{"formula": "MgLa2Co2", "sg": "Cmmm", "case": "+1.2% uniaxial strain along [001]", "xc": "BEEF-vdW", "density of states N(E) averaged over approximately E_F ± 0.2 eV [states/eV per atom]": 1.075, "spin polarization ratio near the Fermi energy [%]": -31.11, "maximum spin magnetic moment on a single atom [Bohr magnetons]": 0.966}
{"formula": "tetragonal Zn2CuCaSe4", "sg": "I-42m, No. 121", "xc": "SCAN+rVV10", "remark": "doubtful: the average over energy may be far from the value at the Fermi level itself, and can even change the other way", "density of states N(E) averaged over approximately E_F ± 0.2 eV [states/eV per atom]": 0.956}
{"formula": "rhombohedral Mo2Al2WC5", "sg": "R3m, No. 160", "xc": "SCAN+rVV10", "density of states N(E) averaged over approximately E_F ± 0.2 eV [states/eV per atom]": 0.353}
{"formula": "trigonal Bi2Al2Se5", "sg": "P-3m1, No. 164", "xc": "HSE", "density of states N(E) averaged over approximately E_F ± 0.2 eV [states/eV per atom]": 0.254}
{"formula": "anti-CdI2-type CTa2", "case": "under 5 GPa pressure", "xc": "r²SCAN+rVV10", "density of states N(E) averaged over approximately E_F ± 0.2 eV [states/eV per atom]": 0.220, "average Fermi velocity [10⁵ m/s]": 5.042}
{"formula": "orthorhombic CoCrW", "sg": "Imma, No. 74", "xc": "GGA-PBEsol", "density of states N(E) averaged over approximately E_F ± 0.2 eV [states/eV per atom]": 1.008}
{"formula": "Nb3Si2", "sg": "P4/mbm", "case": "at 5 GPa", "xc": "vdW-DF3-opt1", "remark": "doubtful: the average over energy may be far from the value at the Fermi level itself, and can even change the other way", "density of states N(E) averaged over approximately E_F ± 0.2 eV [states/eV per atom]": 0.690}
{"formula": "trigonal Ti3S5Te", "sg": "P31m, No. 157", "xc": "vdW-DF-cx", "density of states N(E) averaged over approximately E_F ± 0.2 eV [states/eV per atom]": 0.270}
{"formula": "monoclinic Sn2Al2Co", "sg": "C2/m, No. 12", "xc": "SCAN", "density of states N(E) averaged over approximately E_F ± 0.2 eV [states/eV per atom]": 0.389}
{"formula": "tetragonal ZnLa2Sb4", "sg": "P-4m2, No. 115", "case": "constrained to the Y2ZnSb4 lattice", "xc": "HSE", "density of states N(E) averaged over approximately E_F ± 0.2 eV [states/eV per atom]": 0.231}
{"formula": "monoclinic Cu3Ag", "sg": "C2/m, No. 12", "case": "under biaxial strain of +1.2% in the (001) plane", "xc": "r²SCAN", "density of states N(E) averaged over approximately E_F ± 0.2 eV [states/eV per atom]": 0.291, "average Fermi velocity [10⁵ m/s]": 10.46, "strain energy [meV atom⁻¹]": 1.238, "half-trace of the in-plane stress tensor (compression negative) [GPa]": 1.233}
{"formula": "orthorhombic PdHf5", "sg": "Cmmm, No. 65", "case": "uniaxial strain ε = +0.5% along [100]", "xc": "vdW-DF2", "density of states N(E) averaged over approximately E_F ± 0.2 eV [states/eV per atom]": 1.395, "strain energy [meV atom⁻¹]": 0.231, "applied uniaxial stress (σ > 0 for tension) [GPa]": 0.546}
{"formula": "tetragonal PtBaN", "sg": "P4_2/mmc, No. 131", "case": "sheared by +2.25% between the [100] and [001] axes", "xc": "BEEF-vdW", "density of states N(E) averaged over approximately E_F ± 0.2 eV [states/eV per atom]": 0.328, "strain energy [meV atom⁻¹]": 1.032, "shear stress [GPa]": 0.677}
{"formula": "tetragonal Ir6CrSc", "sg": "P4/mmm, No. 123", "xc": "r²SCAN", "density of states N(E) averaged over approximately E_F ± 0.2 eV [states/eV per atom]": 0.620}
{"formula": "Ti4AgAl5", "sg": "P4/mmm", "case": "+2.4% uniaxial strain along [001], other dimensions held", "xc": "LDA+SOC", "density of states N(E) averaged over approximately E_F ± 0.2 eV [states/eV per atom]": 0.780}
{"formula": "Fe3Pt2Pd3", "sg": "P-4m2", "case": "on the lattice of Fe3Pt2Ni3", "xc": "WC", "density of states N(E) averaged over approximately E_F ± 0.2 eV [states/eV per atom]": 0.921, "spin polarization ratio near the Fermi energy [%]": -29.64, "maximum spin magnetic moment on a single atom [Bohr magnetons]": 2.829}
{"formula": "rhombohedral ZnCu2CdSc4", "sg": "R-3m, No. 166", "case": "under biaxial strain of +1.5% in the (0001) plane", "xc": "DFT-LDA", "density of states N(E) averaged over approximately E_F ± 0.2 eV [states/eV per atom]": 0.960}
{"formula": "orthorhombic FeCrH", "sg": "Pmma, No. 51", "case": "under biaxial strain of +1.5% in the (100) plane", "xc": "optB88-vdW", "density of states N(E) averaged over approximately E_F ± 0.2 eV [states/eV per atom]": 0.833, "strain energy [meV atom⁻¹]": 6.043, "half-trace of the in-plane stress tensor (compression negative) [GPa]": 7.758}
{"formula": "hexagonal SnGe", "sg": "P-6m2, No. 187", "xc": "DFT-LDA", "density of states N(E) averaged over approximately E_F ± 0.2 eV [states/eV per atom]": 0.056}
{"formula": "Ag3Ru4", "sg": "R-3m", "xc": "GGA-PBEsol", "density of states N(E) averaged over approximately E_F ± 0.2 eV [states/eV per atom]": 0.983}
{"formula": "hexagonal InCu6Ni", "sg": "P-6m2, No. 187", "case": "constrained to the AuCu6In lattice", "xc": "r²SCAN", "density of states N(E) averaged over approximately E_F ± 0.2 eV [states/eV per atom]": 0.429}
{"formula": "rocksalt HgO", "case": "I4/mmm symmetry prior to optimization", "xc": "GGA-PBEsol", "density of states N(E) averaged over approximately E_F ± 0.2 eV [states/eV per atom]": 0.380, "average Fermi velocity [10⁵ m/s]": 3.212, "total energy with respect to the NaCl-type structure [meV atom⁻¹]": 0.00}
{"formula": "tetragonal Pb2TeSe", "sg": "P4/mmm, No. 123", "case": "constrained to the Ba2TeSe lattice", "xc": "DFT-LDA", "density of states N(E) averaged over approximately E_F ± 0.2 eV [states/eV per atom]": 0.648, "average Fermi velocity [10⁵ m/s]": 3.577}
{"formula": "tetragonal Al3AuNi4", "sg": "P4/mmm, No. 123", "xc": "WC", "density of states N(E) averaged over approximately E_F ± 0.2 eV [states/eV per atom]": 0.551}
{"formula": "tetragonal FeRuSc2O6", "sg": "P4/mmm, No. 123", "xc": "mBEEF", "density of states N(E) averaged over approximately E_F ± 0.2 eV [states/eV per atom]": 0.338, "spin polarization ratio near the Fermi energy [%]": -47.86, "maximum spin magnetic moment on a single atom [Bohr magnetons]": 3.916}
{"formula": "monoclinic Nb7Ta2", "sg": "C2/m, No. 12", "case": "under 8 GPa pressure", "xc": "HSE", "density of states N(E) averaged over approximately E_F ± 0.2 eV [states/eV per atom]": 1.077}
{"formula": "rhombohedral Ag3Sr", "sg": "R-3m, No. 166", "xc": "GGA-PBEsol", "density of states N(E) averaged over approximately E_F ± 0.2 eV [states/eV per atom]": 0.357, "average Fermi velocity [10⁵ m/s]": 8.486}
{"formula": "tetragonal Al2CuNi", "sg": "P4/mmm, No. 123", "xc": "r²SCAN", "density of states N(E) averaged over approximately E_F ± 0.2 eV [states/eV per atom]": 0.225, "average Fermi velocity [10⁵ m/s]": 9.313}
{"formula": "tetragonal Pd2Ta3", "sg": "I4/mmm, No. 139", "xc": "HSE", "density of states N(E) averaged over approximately E_F ± 0.2 eV [states/eV per atom]": 0.452}
{"formula": "Ta5Rh4Co", "sg": "P4/mmm", "xc": "GGA-PBEsol", "density of states N(E) averaged over approximately E_F ± 0.2 eV [states/eV per atom]": 0.805}
{"formula": "BaSrTiRuO6", "sg": "F-43m", "case": "+4.5% uniaxial strain along [111], other dimensions held", "xc": "r²SCAN", "density of states N(E) averaged over approximately E_F ± 0.2 eV [states/eV per atom]": 0.230, "spin polarization ratio near the Fermi energy [%]": -100, "maximum spin magnetic moment on a single atom [Bohr magnetons]": 1.268, "strain energy [meV atom⁻¹]": 23.55, "applied uniaxial stress (σ > 0 for tension) [GPa]": 13.00}
{"formula": "UCu2Ge2", "sg": "P4/nmm", "xc": "rev-vdW-DF2", "density of states N(E) averaged over approximately E_F ± 0.2 eV [states/eV per atom]": 1.436, "spin polarization ratio near the Fermi energy [%]": 78.67, "maximum spin magnetic moment on a single atom [Bohr magnetons]": 2.112, "experiment": "UCu2Ge2 (ThCr2Si2 type, I4/mmm): ordered moment 1.6 μB (for U)"}